GaBAs2 (space group R3m, No. 160) by PBEsol => G_VRH 64.73 GPa, Young's modulus E in the Hill approximation 157.5 GPa, C11 175.3 GPa, C12 45.37 GPa, C13 42.58 GPa
cristobalite-type BPO4 (space group I-4, No. 82), P = 8 GPa by PBEsol => G_VRH 67.11 GPa, Young's modulus E in the Hill approximation 160.3 GPa, C11 171.9 GPa, C12 -12.68 GPa, C13 83.48 GPa
VNbCB (space group R3m, No. 160) by MACE-MPA-0 (machine-learned potential) => G_VRH 167.2 GPa, Young's modulus E in the Hill approximation 418.4 GPa, C11 472.6 GPa, C12 159.2 GPa, C13 199.3 GPa, C33 462.4 GPa
MgSiO3 (space group R-3c, No. 167) by MACE-MPA-0+D3(BJ) (machine-learned potential) => G_VRH 57.46 GPa, Young's modulus E in the Hill approximation 146.2 GPa, C11 258.5 GPa, C12 92.75 GPa, C13 37.87 GPa, C33 156.6 GPa [measured: MgSiO3 (perovskite, Pnma): shear modulus = 184.2 GPa (298 K, Voigt-Reuss-Hill average); MgSiO3 (phase not stated): Young's modulus = 90 GPa (ceramic)]